Calculated properties

hexagonal VB2(10-11), d_slab = 3.9 Å; SevenNet-0 (machine-learned potential); γ_surf: 2.56 J m-2
Hf6TiN7 (R-3, #148), neutral H(i), supercell of 28 atoms; mBEEF; electronic DOS in a window of about ±0.4 eV centered on the Fermi energy: 0.315 states/eV per atom
Pd2Sn3(0001) (P63/mmc, #194), d_slab = 6.5 Å; r²SCAN; γ_surf: 0.81 J m-2
Mn2Fe3Al4 (P-3m1); GGA-PBEsol (remark: without LO-TO splitting); highest-frequency Γ mode without LO–TO splitting: 392 cm-1